Computed values

At the SCAN level, tetragonal HgSnSe2 (P4/mmm) shows a D(E) averaged from about 0.2 eV below to about 0.2 eV above EF of 0.231 states/eV per atom and an average vF of 8.511 10⁵ m/s.